DFT results

r²SCAN+rVV10 predicts that a free-standing (011) film of 8 cation layers cut from polar orthorhombic (Pca21) Hf0.5Zr0.5O2 (polar axis c, Hf and Zr in alternate planes, with 1 × (O replaced by NH) on each face per 37 Å² cell) (remark: not checked against measurements; it may have no barrier to the lower form; sensitive to the arrangement of H; only metastable; the k-mesh can miss a band edge) has an electron affinity (from the bulk band edge, polarization's positive face) of 1.02 eV and an electron affinity (from the bulk band edge, polarization's negative face) of 2.14 eV.